Simulation summary

A neutral Al vacancy (site 6 of 6) in Al6P2As3Sb [Pmm2] (24-atom cell) was studied in r2SCAN+D3(BJ)-ATM (remark: doubtful), where its M_tot per cell equals 0.000 Bohr magnetons and its largest local spin magnetic moment μ_spin equals 0.000 Bohr magnetons. ordered Mg0.5Zn0.5Ag [P4/mmm] was studied in DFT (PBEsol), where its lattice parameter a equals 4.331 Å, its c equals 3.470 Å, its density equals 7.792 g/cm³, its average nearest-neighbor distance equals 2.775 Å and its Ag–neighbour distance averaged over the 12 closest atoms equals 2.871 Å. Within DFT (r2SCAN), Ga substituting for Zn (next to 8 Mg and 4 Zn) in Mg5Zn3 [C2/m] (1 in 12) (remark: doubtful) is found to have a substitution energy of -0.05 eV. A neutral phosphorus-on-boron antisite (site 3 of 3) in Ga2Al2B3P7 [Cm] (42-atom cell) was studied in DFT (PBEsol) (remark: doubtful: the moment doesn't fit the electron count, so bands are partly filled on this k-mesh), where its calculated energy gap between occupied and unoccupied states equals 0.000 eV. Within hybrid DFT (HSE06), a (0001)-oriented TaRh3 surface [R-3m] (11.0 Å film) is found to have an average DOS within approximately ±0.2 eV of the Fermi level of 0.695 states/eV per atom. SrPb2Te3 [P-3m1] was studied in hybrid DFT (HSE06), where its heat of formation equals -0.95 eV/atom. Within hybrid DFT (HSE06), a neutral selenium-on-tellurium antisite in a sheet of Hf3S2SeTe3 (36-atom cell) (remark: doubtful) is found to have an electron affinity of 4.60 eV. Mercury incorporated on the zinc sublattice (site 3 of 6) in Mg2Zn6S5Se3 [P3m1] (1 in 18) was studied in DFT (PBEsol), where its calculated largest energy gap near the Fermi level equals 1.366 eV and its calculated energy gap between occupied and unoccupied states equals 1.366 eV. a (100)-oriented PdTl2Br2Cl4 surface [I4/mmm] (10.4 Å film) was studied in hybrid DFT (HSE06), where its ionisation energy equals 7.66 eV. Within DFT (r2SCAN), a (11-20)-cut slab of BaAgSi (about 11 Å thick (on the ordered crystal's own axes), with Cu for the outermost Ag) is found to have an average DOS within approximately ±0.2 eV of the Fermi level of 0.784 states/eV per atom. A neutral P vacancy in a sheet of ZrP2O6F2 (33-atom cell) was studied in DFT (r2SCAN), where its ionisation energy equals 6.75 eV. Within DFT (LDA), arsenic incorporated on the sulfur sublattice in ordered BeS0.5Se0.5 [I-42d] (1 in 8) (remark: doubtful) is found to have a M_tot per cell of 0.333 Bohr magnetons and a largest local spin magnetic moment μ_spin of 0.074 Bohr magnetons.